DFT results

aqueous acidic Si–N hydrolysis in a silicon nitride cluster model (ring Si(NH$_2$)$_2$NH(SiH$_2$NH)$_2$, site Si(NH$_2$)$_2$-NH, acid H$_3$O⁺), microsolvated by 3 extra waters, 1 mol/L etchant, associative route by ωB97M-V/SMD//B3LYP-D4 (remark: this method missed its lab check; in ωB97M-V/SMD it lies below a neighboring minimum, so is no barrier from that side) → fourth transition-state free energy with respect to infinitely separated reactants (hydrogen transfer, 25 °C) 10.2 kJ mol⁻¹, relative Gibbs energy of TS5 (H transfer, 25 °C, separated reactants = 0) 6.1 kJ mol⁻¹
the aqueous cleavage of the Si-N bond of SiF3-N(SiH3)2 (a cluster model of silicon nitride) by HO2⁻ (keeping its O-O bond), 3 further explicit waters, etchant at 1 mol/L, associative path by ωB97M-V/SMD//B3LYP-D4 (remark: this method missed its lab check) → Gibbs free energy of the fourth transition state (Si-N bond cleavage) relative to the separated reactants at 25 °C -50.3 kJ mol⁻¹, Gibbs free energy of the product complex relative to the separated reactants at 25 °C -82.4 kJ mol⁻¹
NH$_2$O⁻-mediated Si–O bond scission in the SiO$_2$ model cluster SiF$_3$-OSiH$_3$ in water, microsolvated by 3 extra waters, 1 mol/L etchant, associative route by ωB97M-V/SMD//B3LYP-D4 (remark: this method missed its lab check) → free energy ΔG at 25 °C of transition state 4 (formation of the Si-O bond) relative to the free reactants -49.6 kJ mol⁻¹, ΔG of adduct intermediate IM4 with respect to the separate reactants at 25 °C -78.6 kJ mol⁻¹, Gibbs energy of the fifth transition state relative to the separated reactants (Si-O breaks and H transfer, 25 °C) -31.7 kJ/mol, Gibbs free energy of the product complex relative to the separated reactants at 25 °C -68.2 kJ mol⁻¹
the aqueous cleavage of the Si-O bond of SiF3-OSi(OSiH3)3 (a cluster model of SiO2) by HF with H3O⁺, 3 further explicit waters, etchant at 1 mol/L, its parts already together, associative path by ωB97M-V/SMD//B3LYP-D4 (remark: this method missed its lab check) → Gibbs free energy of the fourth transition state (Si-O bond cleavage) relative to the separated reactants at 25 °C 43.4 kJ mol⁻¹, Gibbs free energy of the product complex relative to the separated reactants at 25 °C 32.7 kJ mol⁻¹
H$_2$F$_3$⁻-mediated Si–O bond scission in the SiO$_2$ model cluster Si(OH)F$_2$-OSiH$_3$ in water, microsolvated by 3 extra waters, 1 mol/L etchant, associative route by r²SCAN-D4/SMD//B3LYP-D4 (remark: this method missed its lab check; in ωB97M-V/SMD it lies below a neighboring minimum, so is no barrier from that side) → fourth transition-state free energy with respect to infinitely separated reactants (hydrogen transfer, 25 °C) -32.0 kJ mol⁻¹
Si-N bond scission by aqueous HF in Si(NH$_2$)$_3$-NHSiF$_3$ (a model cluster for Si3N4), microsolvated by 3 extra waters, 1 mol/L etchant, associative route by LC-ωPBE-D3(BJ)/SMD//B3LYP-D4 (remark: this method missed its lab check) → Gibbs free energy of the fourth transition state (Si-N bond cleavage) relative to the separated reactants at 25 °C 18.9 kJ mol⁻¹, Gibbs free energy of the product complex relative to the separated reactants at 25 °C -70.7 kJ mol⁻¹
the aqueous cleavage of the Si-N bond of Si(NH2)2F-NHSiH3 (a cluster model of silicon nitride) by acid hydrolysis with H3O⁺, 6 further explicit waters, etchant at 1 mol/L, associative path by ωB97M-V/SMD//B3LYP-D4 (remark: this method missed its lab check) → free energy ΔG at 25 °C of transition state 4 (formation of the Si-O bond) relative to the free reactants -43.7 kJ mol⁻¹, ΔG of adduct intermediate IM4 with respect to the separate reactants at 25 °C -64.0 kJ mol⁻¹, ΔG(INT5, adduct) at 25 °C relative to separated reactants -39.8 kJ mol⁻¹, Gibbs energy of the sixth transition state relative to the separated reactants (2 H transfers, 25 °C) -32.6 kJ/mol, relative free energy ΔG of the adduct intermediate Int6 at 25 °C with the separated reactants taken as zero -95.8 kJ mol⁻¹, Gibbs energy of the seventh transition state relative to the separated reactants (Si-N breaks, 25 °C) -76.7 kJ/mol
the aqueous cleavage of the Si-N bond of SiH(NH2)2-NHSiH3 (a cluster model of hydrogen-rich nitride or polysilazane) by water, 3 further explicit waters, in pure water, associative path by PBE0-D3(BJ)/SMD//B3LYP-D4 (remark: this method missed its lab check) → Gibbs free energy of the fourth transition state (Si-N bond cleavage) relative to the separated reactants at 25 °C 10.1 kJ mol⁻¹, Gibbs free energy of the product complex relative to the separated reactants at 25 °C -46.4 kJ mol⁻¹